Calculated properties

ωB97M-V/SMD//B3LYP-D4 predicts that the aqueous reaction of HCl with Ge(OH)<sub>3</sub>-NH<sub>2</sub> (a model cluster for the oxidised surface of germanium nitride) that breaks the Ge–N bond (3 further explicit waters, etchant at 1 mol/L, its parts already together, associative path) (remark: this method missed its lab check) has an in vacuo electronic energy contribution to the free energy of activation at 25 °C of 34.1 kJ/mol, a continuum solvation component of the Gibbs free energy barrier at 25 °C of 23.2 kJ/mol, a zero-point energy contribution to the Gibbs free energy of activation at 25 °C of -12.5 kJ/mol, a thermal enthalpy part of the Gibbs energy barrier at 25 °C of 4.8 kJ/mol and a −TΔS‡ at 25 °C of -12.6 kJ/mol. ωB97M-V//ωB97X-D3(BJ) predicts that bond cleavage in gaseous CrO<sub>2</sub>⁻ yielding CrO⁻ and a neutral O atom (remark: not checked against measurements; unsure, as CCSD(T) disagrees; a ground state's spin is unsure) has an E<sub>diss</sub> at 0 K of 6.38 eV. HSE06//r2SCAN+rVV10 predicts that the removal of one surface atom as NH3(g) on AlN(10-10), with one NH2 on each top Al and one H on each top N, after adsorbing 2.2 HCl per nm² (0.93 nm² cell) (remark: not checked against measurements; an upper bound) has a lowest removal energy found among the sites, with any ligands supplied by the surface of 0.60 eV. r2SCAN gives an O vacancy (charge +1; the missing O was bonded to 1 In, 1 Ga and 1 Zn; nearest metals Ga at 1.7 Å, In at 1.9 Å, Zn at 2.0 Å, Ga at 3.2 Å and Zn at 3.5 Å) in amorphous oxide with a metal composition of In:Ga:Zn = 2:1:1 (remark: not checked against measurements; a learned potential made the glass; this form is never the stable one in HSE06) a standard deviation σ of the entire In, Ga and H hyperfine pattern in ESR of 215.9 mT, a second-moment width √M<sub>2</sub> of the full In, Ga and H ESR hyperfine envelope omitting the nucleus with the largest share of M<sub>2</sub> of 34.7 mT and a spin participation number divided by the number of atoms in the cell (N ≈ 170) of 0.057. transition-state theory on r2SCAN+rVV10 (no better than guessing on published processes) predicts that the initial uptake of bis(ethylbenzene)molybdenum after the inhibitor butanethiol (100 Pa; a full layer wherever it stays) on bare TiN(100) versus amorphous SiO2 with 4.1 OH per nm² (precursor at 10 Pa) (remark: this method missed its lab check on sticking probabilities; first steps on ideal surfaces, not a film's selectivity; one patch of a glass that a learned potential made; the limits are for a further step that takes 1 s or no time; the slab has a lower form; this approach missed its lab check on selectivity; uptake on SiO2 is rough; uptake on TiN(100) is rough) has a lower limit of the base-10 logarithm of the rate of uptake on TiN(100) relative to that on SiO<sub>2</sub> at 150 °C of -46.6, a lower limit of the base-10 logarithm of the rate of uptake on TiN(100) relative to that on SiO<sub>2</sub> at 250 °C of -37.7, a lower limit of the base-10 logarithm of the rate of uptake on TiN(100) relative to that on SiO<sub>2</sub> at 350 °C of -31.6, an upper bound of the log10 uptake-rate ratio of TiN(100) to SiO<sub>2</sub> at 150 °C of -45.1, an upper bound of the log10 uptake-rate ratio of TiN(100) to SiO<sub>2</sub> at 250 °C of -33.9 and an upper bound of the log10 uptake-rate ratio of TiN(100) to SiO<sub>2</sub> at 350 °C of -26.2. HSE06 predicts that NiAs-type RhTe (r2SCAN structure) has a ballistic conductance per unit area across the (0001) plane of 0.895 ×10¹⁵ S/m², a ballistic conductance per unit area across the (10-10) plane of 0.561 ×10¹⁵ S/m², a ballistic conductance per unit area across the (11-20) plane of 0.578 ×10¹⁵ S/m² and a ballistic conductance per unit area across the (10-11) plane of 0.648 ×10¹⁵ S/m². r2SCAN+rVV10 gives yttrium-doped Hf<sub>0.5</sub>Zr<sub>0.5</sub>O<sub>2</sub>, antipolar orthorhombic phase (Pbca), 6.25% of cation sites doped, 1.56% of oxygen sites vacant as compensation (clamped to the polar phase's (001) plane at +2% biaxial strain, in its own lowest orientation, one quasi-random Hf15Zr15Y2O63 cell) a mean Bader net atomic charge on yttrium of 2.24 e, a mean Bader net atomic charge on hafnium of 2.73 e, a mean Bader net atomic charge on zirconium of 2.69 e and a mean Bader net atomic charge on oxygen of -1.36 e. r2SCAN predicts that a Zn atom (bonded to 4 O at 1.92 to 2.10 Å) in low-density non-crystalline InGaZnO<sub>4</sub> (mass density 4.75 g/cm³) (defect-free, quenched sample 1) (remark: such values missed their lab check; a learned potential made the glass) has a ⁶⁷Zn quadrupole coupling C_Q (eQV_zz/h) of 22.8 MHz and a η (EFG) of 0.24. HSE06 predicts that a H–F defect pair (H<sub>i</sub>–F<sub>O</sub>) in quartz (SiO<sub>2</sub>) (No. 154) (charge -1, spin 1/2, about C1 symmetry, nucleus: O with 2 Si at 1.59 to 1.68 Å, 3.62 Å from the atom with the most spin) (remark: this charge is never the stable one) has a spin-up minus spin-down p occupation in the atom's PAW sphere of 0.012 electrons. r2SCAN gives AlRu (No. 221) (in tension along [211], other stresses relaxed) (remark: run without spin, though a magnetic state lies lower at the highest stress) a d(Ru–Al) of the most stretched bond at tensile strain ε = 0% of 2.582 Å, a d(Ru–Al) of the most stretched bond at tensile strain ε = 1% of 2.602 Å, a d(Ru–Al) of the most stretched bond at tensile strain ε = 2.5% of 2.633 Å, a d(Ru–Al) of the most stretched bond at tensile strain ε = 5% of 2.687 Å, a d(Ru–Al) of the most stretched bond at tensile strain ε = 7.5% of 2.742 Å and a d(Ru–Al) of the most stretched bond at tensile strain ε = 10% of 2.799 Å. r2SCAN+rVV10 gives the etch step (*Si)SiBr3 + Br(g) → *Si• + SiBr4(g) (Br• breaking the last Si-Si back bond) on Si(111) whose top-layer Si atoms each carry one H (1.15 nm² cell) (remark: not checked against measurements; its electronic state is in doubt; without the halogen atom's spin-orbit coupling) an energy of the adsorbed products relative to the separated reactants, before desorption of -1.31 eV. transition-state theory on ωB97M-V//PBE0-D3(BJ) gives the gas-phase reaction AsH2Ph → AsH + C6H6 (remark: not checked against measurements; the program warned about an electronic state; the products need a change of spin) a common logarithm of the unimolecular rate coefficient in the high-pressure limit (s⁻¹), 200 °C of -7.3, a common logarithm of the unimolecular rate coefficient in the high-pressure limit (s⁻¹), 300 °C of -3.7 and a common logarithm of the unimolecular rate coefficient in the high-pressure limit (s⁻¹), 400 °C of -1.1.